Within ωB97X-D3(BJ), gaseous RhBr(CO)⁻ (doublet, anion of: bromo(carbonyl)rhodium) is found to have a Rh-Br distance of 2.485 Å, a Rh-C distance of 1.810 Å and a Br-Rh-C angle of 180 degrees.